DFT results

At the harmonic transition-state theory on r2SCAN+rVV10//rev-vdW-DF2 level, the step CH₃OH* → CH₃O* + H* on p-cymene-precovered Ru(10-15) (0.6 p-cymene/nm²) (1.69 nm² cell, cymene: p-cymene) (remark: the same calculation in rev-vdW-DF2 missed its lab check on clean surfaces' barriers; the search may have missed a lower arrangement of the layer; any barrier to entering the layer is left out) shows a log10 of the unblocked reaction probability per gas-surface encounter at 300 °C (no blocking by the layer) of 0.0. At the harmonic transition-state theory on r2SCAN+rVV10//rev-vdW-DF2 level, MoOCl₄* → MoCl₄* + O* on Mo(110) precovered with 10.7 CO/nm² (slab cell with a surface area of 1.12 nm²) (remark: the same calculation in rev-vdW-DF2 missed its lab check on clean surfaces' barriers; the layer rearranges into a higher form than its reference, and a lower one may exist; any barrier to entering the layer is left out; only an estimate, as no saddle converged) shows a log10 of the unblocked reaction probability per gas-surface encounter at 300 °C (no blocking by the layer) of -0.6. According to harmonic transition-state theory on r2SCAN+rVV10//rev-vdW-DF2, CH₃CH₂I* → C₂H₅* + I* on Ir(111) precovered with 2.9 PF₃/nm² (slab cell with a surface area of 1.03 nm²) (remark: the same calculation in rev-vdW-DF2 missed its lab check on clean surfaces' barriers; any barrier to entering the layer is left out) has a log10 of the unblocked reaction probability per gas-surface encounter at 300 °C (no blocking by the layer) of 0.0.